First-principles data

Task: estimate the DFT-PBE result for Zn3CdTe4 in Pm-3m.
Answer: theoretical energy band gap 0.00 eV

Q: What does DFT-PBE give for orthorhombic zinc germanium nitride(010) in Pna21 (9.6 Å film)?
A: The ionization potential (IP) is 5.97 eV.